Calculated properties

According to r²SCAN, cubic HfPtIn (F-43m) has a density of 12.55 g/cc, an energy above the lowest-energy combination of other phases of 55 meV atom⁻¹, a cohesive energy of the solid of 5.65 eV atom⁻¹ and a DOS(EF) of 1.67 per eV per atom.
According to r²SCAN, tetragonal LiBaB8 (P4/nmm) has a density of 3.71 g/cc, a cohesive energy of the solid of 5.73 eV atom⁻¹ and a DOS(EF) of 0.089 per eV per atom.
At the r²SCAN level, LaRuSiO5 (P21/c) shows a density of 5.65 g/cc, an energy above the lowest-energy combination of other phases of 164 meV atom⁻¹ and a cohesive energy of the solid of 6.21 eV atom⁻¹.
At the r²SCAN level, RaMn2N2 (I4/m) shows a density of 5.99 g/cc, an energy above the lowest-energy combination of other phases of 108 meV atom⁻¹, a cohesive energy of the solid of 4.00 eV atom⁻¹ and a DOS(EF) of 0.36 per eV per atom.